Calculated properties

DFT-PBEsol gives hexagonal Nb3Ru3GeSi2 (space group P-62m) a density of states within about 0.4 eV of the Fermi level of 0.701 states/eV per atom, a shear modulus (Hill average) of 103.3 GPa, a Young's modulus (Hill average) of 271.5 GPa, an elastic constant C11 of 389.6 GPa, an elastic constant C12 of 166.3 GPa and an elastic constant C13 of 186.9 GPa.
r2SCAN+D3(BJ) gives Al2Sn2Si2O11 (space group P-1) (remark: doubtful: the cell and its end members may not have kept one structure) an energy of mixing from Al2Si4O11 and Al2Sn4O11 in the P-1 structure of 107.4 meV/atom.